| Formula | System | Theory | Remark | Result |
|---|---|---|---|---|
| Si-Si scission by NH3(aq) (Si model cluster: SiH2(SiH3)-SiH3) | explicit solvation by 3 extra waters, 1 molar etchant, direct channel, not via an adduct | LC-ωPBE-D3(BJ)/SMD//B3LYP-D4 | this method missed its lab check; the change with temperature is unreliable | log10 of the Eyring rate per bond in s⁻¹ (80 °C, 1 mol/L of etchant) -12.0 |
| aqueous cleavage of the In-N bond of [In(OH)3-NH2]⁻ (a cluster model of InN in an alkali) by water | model with 3 extra explicit waters, bond hydrolysis in pure water | LC-ωPBE-D3(BJ)/SMD//B3LYP-D4 | this method missed its lab check; the change with temperature is unreliable; the metal has fewer neighbors than in many solids, so may react far more easily than its film; the metal may hold too few waters; ωB97M-V's barriers on metals are below measured ones | log10 of the Eyring rate per bond in s⁻¹ (80 °C, in pure water) 8.7; log10 of the Eyring rate per bond in s⁻¹ (160 °C, in pure water) 9.6 |